Calculated properties

PtAu2 in No. 164 by PET-OMAD-S (machine-learned potential) => largest normal-mode wavenumber at the simulation cell's Brillouin-zone center 170.3 1/cm